Relaxed structures from a DFT study of Pt(CH2CHCH2)2 adsorbed on Si-terminated PtSi(011) (axes b < a < c) precovered with 17.7 Pt per nm²

They can include metastable forms and reference structures, such as a clean host or a free molecule. Learned potentials proposed many of the starting structures, and made any amorphous part.

A slab (C6H10Pt77Si48), relaxed in rev-vdW-DF2 with the first 48 atoms held:
141
Lattice="13.2958 0 0 -5.9615 11.8844 0 0 0 27.5" pbc="T T F"
Si 6.135 1.099 6
Si 12.101 1.52 6
Si 1.321 4.07 6
Si 7.286 4.491 6
Si -3.494 7.041 6
Si 2.472 7.462 6
Si 4.988 10.012 6
Si -2.342 10.433 6
Pt 3.877 0.831 6.859
Pt 8.06 2.352 6.859
Pt -0.938 3.802 6.859
Pt 3.245 5.323 6.859
Pt 7.544 6.773 6.859
Pt -1.569 8.294 6.859
Pt 2.729 9.744 6.859
Pt 6.912 11.265 6.859
Pt 10.164 0.376 7.21
Pt 1.167 1.826 7.21
Pt 5.35 3.347 7.21
Pt 9.648 4.797 7.21
Pt 0.535 6.318 7.21
Pt 4.834 7.768 7.21
Pt -4.279 9.289 7.21
Pt 0.019 10.739 7.21
Si 7.906 0.108 8.069
Si 10.422 2.658 8.069
Si 3.091 3.079 8.069
Si 5.607 5.629 8.069
Si -1.723 6.051 8.069
Si 0.793 8.601 8.069
Si 6.758 9.022 8.069
Si -4.021 11.572 8.069
Si 4.608 0.151 9.099
Si 7.124 2.701 9.099
Si -0.206 3.122 9.099
Si 2.31 5.672 9.099
Si 8.275 6.093 9.099
Si -2.505 8.643 9.099
Si 3.461 9.065 9.099
Si 5.977 11.615 9.099
Pt 0.567 0.984 9.958
Pt 4.866 2.433 9.958
Pt 9.049 3.955 9.958
Pt 0.051 5.405 9.958
Pt 4.234 6.926 9.958
Pt 8.533 8.376 9.958
Pt -0.58 9.897 9.958
Pt 3.719 11.347 9.958
Pt 6.935 0.456 10.249
Pt 11.149 1.955 10.238
Pt 2.164 3.437 10.224
Pt 1.518 7.89 10.235
Pt 5.835 9.377 10.239
Pt 6.35 4.946 10.273
Pt -2.686 6.395 10.258
Pt -3.28 10.888 10.278
Si 8.867 1.7 11.114
Si -1.948 4.259 11.103
Si -0.763 7.642 11.129
Si 1.713 10.201 11.061
Si 2.953 1.267 11.166
Si 4.119 4.625 11.189
Si 6.613 7.211 11.171
Si 7.788 10.573 11.21
Si 0.78 4.632 12.218
Si 4.439 10.563 12.211
Si -0.47 1.149 12.343
Si 5.551 1.717 12.271
Si 8.083 4.287 12.279
Si 3.194 7.092 12.299
Si 9.21 7.681 12.278
Si -1.575 10.222 12.283
Pt 1.483 2.393 12.731
Pt 5.153 8.334 12.764
Pt 10.459 1.042 12.867
Pt 0.828 6.986 12.874
Pt 5.769 4.006 13.042
Pt 10.052 5.486 13.028
Pt 0.421 11.416 13.023
Pt 2.431 9.423 13.126
Pt -3.892 9.985 13.077
Pt 7.837 2.014 13.247
Pt -1.208 3.49 13.189
Pt 3.064 4.883 13.287
Pt -1.804 7.949 13.263
Pt 6.693 10.82 13.296
Pt 3.684 0.569 13.351
Pt 7.327 6.507 13.354
Si 9.786 3.229 14.226
Si 0.133 9.194 14.221
Si 2.708 11.662 14.201
Si -0.913 5.716 14.257
Si 5.362 5.885 14.649
Si 7.926 8.656 14.62
Si 4.378 2.687 14.661
Pt 3.463 7.311 14.835
Si -4.106 11.881 14.841
Pt -0.118 1.28 14.881
Pt 2.102 3.063 15.237
Pt 1.356 5.67 15.346
Pt 5.666 9.079 15.335
Pt 4.985 11.644 15.34
Pt -3.501 7.477 15.64
Pt 3.101 9.848 15.879
Pt 6.091 1.551 15.972
Pt -0.509 3.853 15.957
Pt 10.236 4.875 15.968
Pt 0.559 10.83 16.003
Pt 10.733 2.22 16.122
Pt 8.186 3.186 16.057
Pt 7.763 5.79 16.092
Pt 1.094 8.165 16.097
Pt -1.441 9.125 16.078
Pt -1.937 11.763 16.156
Pt 5.665 4.149 16.288
Pt -3.915 10.024 16.319
Pt 8.58 0.594 16.35
Pt -1.011 6.526 16.406
Pt 5.349 6.782 16.817
Pt 6.938 10.895 16.936
Pt 7.546 8.239 17.02
Pt 3.83 2.36 17.124
Pt 3.288 5.063 17.218
Pt 1.662 0.73 17.262
Pt 1.337 3.273 17.913
H 1.202 6.525 18.422
H -0.931 2.269 18.874
C 1.877 5.808 18.901
H 3.523 7.21 18.879
C 6.847 11.494 18.906
C 3.255 6.158 19.025
H 5.797 11.822 18.981
C 0.506 0.672 19.105
C 0.103 2.085 19.207
C 1.27 4.655 19.526
H 7.047 10.58 19.483
H 1.358 0.386 19.741
H 0.207 4.773 19.768
H 3.871 5.624 19.756
H 0.284 2.499 20.207
H 1.851 4.198 20.338

A slab (C6H10Pt77Si48), relaxed in rev-vdW-DF2 with the first 48 atoms held:
141
Lattice="13.2958 0 0 -5.9615 11.8844 0 0 0 27.5" pbc="T T F"
Si 6.135 1.099 6
Si 12.101 1.52 6
Si 1.321 4.07 6
Si 7.286 4.491 6
Si -3.494 7.041 6
Si 2.472 7.462 6
Si 4.988 10.012 6
Si -2.342 10.433 6
Pt 3.877 0.831 6.859
Pt 8.06 2.352 6.859
Pt -0.938 3.802 6.859
Pt 3.245 5.323 6.859
Pt 7.544 6.773 6.859
Pt -1.569 8.294 6.859
Pt 2.729 9.744 6.859
Pt 6.912 11.265 6.859
Pt 10.164 0.376 7.21
Pt 1.167 1.826 7.21
Pt 5.35 3.347 7.21
Pt 9.648 4.797 7.21
Pt 0.535 6.318 7.21
Pt 4.834 7.768 7.21
Pt -4.279 9.289 7.21
Pt 0.019 10.739 7.21
Si 7.906 0.108 8.069
Si 10.422 2.658 8.069
Si 3.091 3.079 8.069
Si 5.607 5.629 8.069
Si -1.723 6.051 8.069
Si 0.793 8.601 8.069
Si 6.758 9.022 8.069
Si -4.021 11.572 8.069
Si 4.608 0.151 9.099
Si 7.124 2.701 9.099
Si -0.206 3.122 9.099
Si 2.31 5.672 9.099
Si 8.275 6.093 9.099
Si -2.505 8.643 9.099
Si 3.461 9.065 9.099
Si 5.977 11.615 9.099
Pt 0.567 0.984 9.958
Pt 4.866 2.433 9.958
Pt 9.049 3.955 9.958
Pt 0.051 5.405 9.958
Pt 4.234 6.926 9.958
Pt 8.533 8.376 9.958
Pt -0.58 9.897 9.958
Pt 3.719 11.347 9.958
Pt 6.935 0.456 10.249
Pt 11.148 1.955 10.238
Pt 2.164 3.437 10.224
Pt 1.518 7.89 10.236
Pt 5.836 9.377 10.24
Pt 6.35 4.946 10.273
Pt -2.686 6.395 10.258
Pt -3.28 10.889 10.279
Si 8.866 1.7 11.114
Si -1.949 4.259 11.102
Si -0.764 7.643 11.13
Si 1.713 10.201 11.061
Si 2.954 1.267 11.166
Si 4.118 4.625 11.188
Si 6.613 7.211 11.171
Si 7.789 10.573 11.21
Si 0.779 4.631 12.217
Si 4.439 10.562 12.211
Si -0.471 1.147 12.343
Si 5.551 1.717 12.272
Si 8.084 4.287 12.279
Si 3.193 7.093 12.298
Si 9.21 7.682 12.278
Si -1.575 10.223 12.283
Pt 1.483 2.392 12.73
Pt 5.153 8.334 12.764
Pt 10.459 1.04 12.866
Pt 0.827 6.986 12.875
Pt 5.769 4.007 13.041
Pt 10.052 5.487 13.029
Pt 0.421 11.416 13.024
Pt 2.431 9.422 13.125
Pt -3.892 9.985 13.079
Pt 7.837 2.014 13.247
Pt -1.209 3.489 13.188
Pt 3.063 4.885 13.285
Pt -1.804 7.95 13.263
Pt 6.693 10.819 13.297
Pt 3.684 0.569 13.353
Pt 7.328 6.507 13.354
Si 9.786 3.228 14.225
Si 0.133 9.195 14.222
Si 2.708 11.661 14.201
Si -0.915 5.717 14.256
Si 5.362 5.885 14.649
Si 7.925 8.657 14.62
Si 4.38 2.686 14.661
Si 1.857 0 14.846
Pt 3.462 7.31 14.835
Pt -0.117 1.28 14.881
Pt 2.104 3.064 15.233
Pt 1.355 5.669 15.346
Pt 5.665 9.078 15.337
Pt 4.986 11.643 15.34
Pt -3.502 7.475 15.641
Pt 3.1 9.847 15.878
Pt 6.09 1.548 15.976
Pt -0.51 3.852 15.954
Pt 10.235 4.873 15.967
Pt 0.558 10.828 16.006
Pt 10.732 2.219 16.121
Pt 8.185 3.183 16.055
Pt 7.761 5.788 16.09
Pt 1.094 8.164 16.098
Pt -1.442 9.123 16.078
Pt -1.938 11.76 16.159
Pt 5.664 4.146 16.287
Pt -3.917 10.022 16.319
Pt 8.579 0.592 16.35
Pt -1.012 6.524 16.405
Pt 5.347 6.779 16.817
Pt 6.935 10.891 16.939
Pt 7.545 8.236 17.021
Pt 3.827 2.357 17.124
Pt 3.286 5.057 17.215
Pt 1.661 0.722 17.271
Pt 1.33 3.271 17.907
H 1.24 6.546 18.434
H -0.954 2.269 18.827
C 1.899 5.808 18.903
H 3.576 7.176 18.905
C 6.84 11.496 18.907
C 3.284 6.128 19.037
H 5.786 11.813 18.977
C 0.487 0.685 19.104
C 0.072 2.096 19.186
C 1.267 4.66 19.514
H 7.048 10.587 19.489
H 0.203 4.793 19.743
H 1.334 0.412 19.753
H 3.889 5.57 19.76
H 0.229 2.521 20.185
H 1.829 4.193 20.334

A slab (C6H10Pt77Si48), relaxed in rev-vdW-DF2 with the first 48 atoms held:
141
Lattice="13.2958 0 0 -5.9615 11.8844 0 0 0 27.5" pbc="T T F"
Si 6.135 1.099 6
Si 12.101 1.52 6
Si 1.321 4.07 6
Si 7.286 4.491 6
Si -3.494 7.041 6
Si 2.472 7.462 6
Si 4.988 10.012 6
Si -2.342 10.433 6
Pt 3.877 0.831 6.859
Pt 8.06 2.352 6.859
Pt -0.938 3.802 6.859
Pt 3.245 5.323 6.859
Pt 7.544 6.773 6.859
Pt -1.569 8.294 6.859
Pt 2.729 9.744 6.859
Pt 6.912 11.265 6.859
Pt 10.164 0.376 7.21
Pt 1.167 1.826 7.21
Pt 5.35 3.347 7.21
Pt 9.648 4.797 7.21
Pt 0.535 6.318 7.21
Pt 4.834 7.768 7.21
Pt -4.279 9.289 7.21
Pt 0.019 10.739 7.21
Si 7.906 0.108 8.069
Si 10.422 2.658 8.069
Si 3.091 3.079 8.069
Si 5.607 5.629 8.069
Si -1.723 6.051 8.069
Si 0.793 8.601 8.069
Si 6.758 9.022 8.069
Si -4.021 11.572 8.069
Si 4.608 0.151 9.099
Si 7.124 2.701 9.099
Si -0.206 3.122 9.099
Si 2.31 5.672 9.099
Si 8.275 6.093 9.099
Si -2.505 8.643 9.099
Si 3.461 9.065 9.099
Si 5.977 11.615 9.099
Pt 0.567 0.984 9.958
Pt 4.866 2.433 9.958
Pt 9.049 3.955 9.958
Pt 0.051 5.405 9.958
Pt 4.234 6.926 9.958
Pt 8.533 8.376 9.958
Pt -0.58 9.897 9.958
Pt 3.719 11.347 9.958
Pt 11.146 1.961 10.227
Pt 2.161 3.431 10.226
Pt 5.829 9.377 10.215
Pt 6.943 0.456 10.261
Pt 6.351 4.939 10.309
Pt -2.691 6.398 10.26
Pt 1.519 7.908 10.254
Pt -3.273 10.886 10.281
Si 8.855 1.709 11.149
Si -1.946 4.258 11.086
Si -0.763 7.641 11.132
Si 1.738 10.209 11.111
Si 2.935 1.272 11.174
Si 4.118 4.622 11.192
Si 6.601 7.209 11.187
Si 7.785 10.569 11.157
Si 0.785 4.665 12.22
Si 4.451 10.624 12.237
Si -0.452 1.191 12.3
Si 5.533 1.669 12.251
Si 8.013 4.248 12.309
Si 3.198 7.165 12.304
Si 9.171 7.586 12.259
Si -1.586 10.19 12.273
Pt 5.176 8.383 12.739
Pt 1.512 2.43 12.761
Pt 10.477 1.105 12.852
Pt 0.819 7.03 12.898
Pt 10.028 5.416 12.996
Pt 0.396 11.375 12.975
Pt 5.691 3.932 13.144
Pt -3.902 9.875 13.052
Pt -1.186 3.507 13.158
Pt 3.045 4.969 13.238
Pt 2.493 9.482 13.213
Pt 6.769 10.87 13.24
Pt 3.614 0.494 13.347
Pt 7.83 1.982 13.329
Pt -1.822 7.931 13.274
Pt 7.274 6.434 13.373
Si 0.176 9.182 14.227
Si 9.816 3.23 14.265
Si -0.992 5.776 14.297
Si 2.767 11.745 14.394
Si 4.386 2.44 14.664
Si 8.12 8.427 14.654
Si -4.311 11.697 14.712
Pt 3.67 7.352 14.826
Pt -0.051 1.461 14.868
Si 5.436 5.665 14.932
Pt 5.96 9.098 15.239
Pt 2.171 3.235 15.293
Pt 1.456 5.811 15.349
Pt 5.099 11.717 15.27
Pt 6.414 1.754 15.823
Pt -3.275 7.679 15.825
Pt 0.855 10.988 15.85
Pt -0.369 4.018 15.874
Pt 10.441 5.054 15.967
Pt 3.378 9.838 15.96
Pt 4.37 0.047 16.084
Pt 10.958 2.32 16.131
Pt 1.292 8.284 16.111
Pt 8.498 3.328 16.249
Pt 7.995 5.991 16.154
Pt -1.178 9.291 16.184
Pt -3.603 10.239 16.408
Pt -0.807 6.675 16.456
Pt 3.659 5.148 16.565
Pt 8.889 0.637 16.72
Pt 6.122 4.254 16.717
Pt 1.971 1.007 16.788
Pt 7.242 11.233 16.754
Pt 5.566 6.99 16.926
Pt 4.106 2.557 17.027
Pt 7.732 8.563 17.234
Pt 5.278 9.729 17.921
C 9.585 0.291 18.832
C 8.286 0.857 18.794
H 7.415 0.221 18.978
H 10.43 0.973 18.985
H 8.155 1.918 19.021
H 2.957 10.151 19.102
C 3.882 10.749 19.138
H 9.314 7.621 19.248
C 8.587 8.435 19.21
H 6.921 7.088 19.45
C 7.212 8.143 19.396
H -4.327 9.425 19.477
C 6.183 9.131 19.736
H 4.319 10.691 20.149
H 6.589 10.058 20.166
H 5.371 8.715 20.347

A slab (C6H10Pt77Si48), relaxed in rev-vdW-DF2 with the first 48 atoms held:
141
Lattice="13.2958 0 0 -5.9615 11.8844 0 0 0 27.5" pbc="T T F"
Si 6.135 1.099 6
Si 12.101 1.52 6
Si 1.321 4.07 6
Si 7.286 4.491 6
Si -3.494 7.041 6
Si 2.472 7.462 6
Si 4.988 10.012 6
Si -2.342 10.433 6
Pt 3.877 0.831 6.859
Pt 8.06 2.352 6.859
Pt -0.938 3.802 6.859
Pt 3.245 5.323 6.859
Pt 7.544 6.773 6.859
Pt -1.569 8.294 6.859
Pt 2.729 9.744 6.859
Pt 6.912 11.265 6.859
Pt 10.164 0.376 7.21
Pt 1.167 1.826 7.21
Pt 5.35 3.347 7.21
Pt 9.648 4.797 7.21
Pt 0.535 6.318 7.21
Pt 4.834 7.768 7.21
Pt -4.279 9.289 7.21
Pt 0.019 10.739 7.21
Si 7.906 0.108 8.069
Si 10.422 2.658 8.069
Si 3.091 3.079 8.069
Si 5.607 5.629 8.069
Si -1.723 6.051 8.069
Si 0.793 8.601 8.069
Si 6.758 9.022 8.069
Si -4.021 11.572 8.069
Si 4.608 0.151 9.099
Si 7.124 2.701 9.099
Si -0.206 3.122 9.099
Si 2.31 5.672 9.099
Si 8.275 6.093 9.099
Si -2.505 8.643 9.099
Si 3.461 9.065 9.099
Si 5.977 11.615 9.099
Pt 0.567 0.984 9.958
Pt 4.866 2.433 9.958
Pt 9.049 3.955 9.958
Pt 0.051 5.405 9.958
Pt 4.234 6.926 9.958
Pt 8.533 8.376 9.958
Pt -0.58 9.897 9.958
Pt 3.719 11.347 9.958
Pt 11.141 1.956 10.224
Pt 2.164 3.436 10.223
Pt 5.828 9.385 10.207
Pt 6.945 0.456 10.26
Pt 6.353 4.94 10.301
Pt -2.693 6.395 10.261
Pt 1.517 7.902 10.253
Pt -3.274 10.885 10.258
Si 8.837 1.733 11.138
Si -1.956 4.252 11.082
Si -0.762 7.632 11.132
Si 1.74 10.206 11.106
Si 2.95 1.264 11.156
Si 4.128 4.622 11.19
Si 6.62 7.207 11.187
Si 7.783 10.562 11.159
Si 0.748 4.625 12.208
Si -0.508 1.085 12.335
Si 5.544 1.72 12.265
Si 7.993 4.289 12.32
Si 3.181 7.115 12.295
Si 9.199 7.597 12.258
Si -1.524 10.191 12.264
Si 4.467 10.614 12.27
Pt 1.455 2.361 12.704
Pt 5.14 8.354 12.691
Pt 10.429 1.096 12.834
Pt 0.814 6.99 12.896
Pt 10.028 5.421 13.007
Pt -3.821 9.893 12.985
Pt 0.427 11.402 13.008
Pt -1.215 3.486 13.153
Pt 5.681 4 13.163
Pt 2.986 4.91 13.205
Pt 2.479 9.436 13.203
Pt 3.66 0.519 13.332
Pt 7.807 2.018 13.313
Pt -1.798 7.918 13.28
Pt 6.819 10.718 13.301
Pt 7.324 6.492 13.385
Si 0.183 9.165 14.22
Si 9.786 3.228 14.283
Si -1.019 5.723 14.291
Si 2.687 11.704 14.332
Si -4.262 11.746 14.635
Si 4.382 2.523 14.654
Si 8.258 8.599 14.684
Pt -0.102 1.387 14.834
Pt 3.643 7.233 14.797
Si 5.6 5.738 15.065
Pt 5.059 11.575 15.145
Pt 2.109 3.135 15.226
Pt 6.006 8.638 15.215
Pt 1.398 5.735 15.346
Pt 6.344 1.667 15.833
Pt -0.427 3.935 15.884
Pt -3.338 7.555 15.913
Pt 3.368 9.748 15.931
Pt 0.823 10.888 15.93
Pt 10.361 4.96 16.001
Pt 10.903 2.214 16.105
Pt 1.256 8.201 16.092
Pt -1.235 9.201 16.138
Pt -1.647 11.828 16.052
Pt 7.851 5.955 16.187
Pt 8.441 3.221 16.285
Pt -3.688 10.148 16.286
Pt 3.654 4.99 16.375
Pt -0.86 6.589 16.447
Pt 8.835 0.592 16.512
Pt 7.134 11.131 16.653
Pt 1.899 0.899 16.773
Pt 6.08 4.132 16.812
Pt 4.04 2.433 17.017
Pt 7.719 8.499 17.309
Pt 5.396 6.82 17.369
Pt 5.288 9.489 17.854
H 2.875 6.83 18.381
H 2.803 9.184 18.767
C 3.762 7.265 18.857
C 3.741 8.718 19.089
H -4.791 10.264 19.224
H -3.761 8.02 19.321
C 8.447 8.105 19.311
C 7.848 9.392 19.316
C 4.726 6.367 19.381
H 4.48 5.306 19.454
H 7.903 7.241 19.702
C 6.437 9.65 19.654
H 6.248 10.682 19.982
H 5.48 6.724 20.088
H 4.002 9.011 20.114
H 6.029 8.919 20.362

A slab (C6H10Pt77Si48), relaxed in rev-vdW-DF2 with the first 48 atoms held:
141
Lattice="13.2958 0 0 -5.9615 11.8844 0 0 0 27.5" pbc="T T F"
Si 6.135 1.099 6
Si 12.101 1.52 6
Si 1.321 4.07 6
Si 7.286 4.491 6
Si -3.494 7.041 6
Si 2.472 7.462 6
Si 4.988 10.012 6
Si -2.342 10.433 6
Pt 3.877 0.831 6.859
Pt 8.06 2.352 6.859
Pt -0.938 3.802 6.859
Pt 3.245 5.323 6.859
Pt 7.544 6.773 6.859
Pt -1.569 8.294 6.859
Pt 2.729 9.744 6.859
Pt 6.912 11.265 6.859
Pt 10.164 0.376 7.21
Pt 1.167 1.826 7.21
Pt 5.35 3.347 7.21
Pt 9.648 4.797 7.21
Pt 0.535 6.318 7.21
Pt 4.834 7.768 7.21
Pt -4.279 9.289 7.21
Pt 0.019 10.739 7.21
Si 7.906 0.108 8.069
Si 10.422 2.658 8.069
Si 3.091 3.079 8.069
Si 5.607 5.629 8.069
Si -1.723 6.051 8.069
Si 0.793 8.601 8.069
Si 6.758 9.022 8.069
Si -4.021 11.572 8.069
Si 4.608 0.151 9.099
Si 7.124 2.701 9.099
Si -0.206 3.122 9.099
Si 2.31 5.672 9.099
Si 8.275 6.093 9.099
Si -2.505 8.643 9.099
Si 3.461 9.065 9.099
Si 5.977 11.615 9.099
Pt 0.567 0.984 9.958
Pt 4.866 2.433 9.958
Pt 9.049 3.955 9.958
Pt 0.051 5.405 9.958
Pt 4.234 6.926 9.958
Pt 8.533 8.376 9.958
Pt -0.58 9.897 9.958
Pt 3.719 11.347 9.958
Pt 11.153 1.956 10.213
Pt 2.16 3.429 10.227
Pt 5.827 9.382 10.235
Pt 6.949 0.452 10.254
Pt 6.339 4.944 10.309
Pt -2.691 6.395 10.252
Pt 1.541 7.912 10.262
Pt -3.288 10.886 10.289
Si 8.863 1.71 11.122
Si -1.945 4.253 11.068
Si -0.734 7.623 11.101
Si 1.752 10.206 11.134
Si 2.926 1.272 11.178
Si 4.108 4.63 11.197
Si 6.566 7.226 11.179
Si 7.779 10.562 11.199
Si 0.791 4.658 12.204
Si 9.151 7.582 12.245
Si -0.428 1.178 12.317
Si 5.508 1.666 12.253
Si 7.997 4.23 12.285
Si -1.612 10.194 12.254
Si 4.46 10.63 12.268
Si 3.259 7.207 12.352
Pt 10.495 1.115 12.822
Pt 1.53 2.443 12.776
Pt 5.236 8.439 12.819
Pt 0.846 7.005 12.915
Pt 10.016 5.408 12.965
Pt 0.386 11.357 12.957
Pt -1.188 3.503 13.139
Pt -3.913 9.848 13.091
Pt 5.669 3.935 13.151
Pt 3.039 5.01 13.236
Pt -1.823 7.91 13.204
Pt 7.817 1.964 13.281
Pt 7.259 6.417 13.335
Pt 2.505 9.477 13.259
Pt 6.794 10.866 13.321
Pt 3.599 0.483 13.352
Si 0.127 9.19 14.139
Si 9.792 3.235 14.223
Si -0.991 5.758 14.216
Si 2.73 11.759 14.368
Si 4.369 2.437 14.663
Si 8.013 8.383 14.65
Si -4.315 11.671 14.754
Pt -0.028 1.491 14.851
Pt 3.768 7.409 14.89
Si 5.471 5.662 14.953
Pt 5.002 11.684 15.219
Pt 2.201 3.276 15.321
Pt 1.539 5.857 15.415
Pt 5.912 9.161 15.428
Pt 6.441 1.825 15.772
Pt -0.332 4.074 15.835
Pt -3.249 7.757 15.755
Pt 10.479 5.116 15.914
Pt 0.941 11.057 15.877
Pt 1.374 8.385 15.958
Pt 4.432 0.104 16.079
Pt 10.982 2.357 16.066
Pt 8.024 6.048 16.103
Pt -1.117 9.365 16.13
Pt 8.542 3.387 16.248
Pt -0.758 6.759 16.315
Pt -3.511 10.296 16.485
Pt 8.889 0.783 16.581
Pt 3.715 5.174 16.598
Pt 3.453 9.915 16.593
Pt 7.278 11.235 16.629
Pt 2.006 1.048 16.782
Pt 6.181 4.294 16.763
Pt 4.153 2.599 17.044
Pt 5.632 6.981 16.997
Pt 7.849 8.569 17.244
Pt 5.652 9.565 18.284
C 2.678 9.5 18.503
H 2.262 8.483 18.551
H 1.878 10.246 18.623
H -3.458 7.748 18.918
H 4.194 11.767 18.93
C 8.752 7.773 19.035
H 8.28 6.809 19.247
C 3.805 9.689 19.439
C 8.131 8.967 19.483
H -4.561 9.878 19.536
C 4.513 10.911 19.534
C 6.78 9.03 20.014
H 3.911 8.951 20.243
H 6.367 8.06 20.324
H 5.069 11.156 20.44
H 6.631 9.814 20.763
